Calculated properties

HSE06 ΔSCF on r2SCAN+rVV10 geometries gives a surface N atom (bonded to 4 Si; 1.9 Å below the adsorbate-free surface's top heavy atom) beside intact adsorbed acetic acid on bare (10-10) β-Si3N4 (at a coverage of 0.76/nm²) (remark: its lab check passed, but had no case like this; at best metastable, as a reacted form is lower; a bond of the surface opens) a N 1s core ionization energy (relative to the vacuum level of the surface with no adsorbate, calibrated using one experimental peak) of 404.43 eV and an EB(N 1s) − EB(substrate N 1s) of 0.84 eV.
r2SCAN ΔSCF on r2SCAN+rVV10 geometries gives an N atom (in a molecule with no bond to the surface; bonded to 2 C; accepting an H bond from O) of intact adsorbed imidazole on TMS-functionalized α-cristobalite SiO2(101) with 2.4 O-TMS and 2.4 OH per nm² (at a coverage of 0.61/nm²) (remark: its lab check passed, but had no case like this; one of several forms of this termination) a N 1s core ionization energy (relative to the vacuum level of the surface with no adsorbate, calibrated using one experimental peak) of 403.92 eV.
HSE06 ΔSCF on r2SCAN+rVV10 geometries gives an N atom (in C12H33HfN4; bonded to 2 C and Hf; one of 2 alike) of reacted Hf(NEtMe)4 (turned into C12H33HfN4 (with H from the slab, on Hf and O)) on (-111)-oriented monoclinic HfO2 with a hydroxylated surface holding 2.3 terminal OH, 2.3 bridged OH and 2.3 H2O per square nanometre (at a coverage of 0.76/nm²) (remark: its lab check passed, but had no case like this; other products may be lower) a N 1s core ionization energy (relative to the vacuum level of the surface with no adsorbate, calibrated using one experimental peak) of 402.34 eV.